Computed values

Formula	Symmetry	Method	Result
tetragonal Ru3Nb3CN5	No. 99	DFT (r2SCAN)	electronic density of states near the Fermi level (within about 0.4 eV) 0.443 states/eV per atom; spin polarisation in the vicinity of the Fermi level -14.84 %; largest atomic spin magnetic moment 0.446 μ_B
trigonal Ta2TiCo9	No. 164	PW91	electronic density of states near the Fermi level (within about 0.4 eV) 1.211 states/eV per atom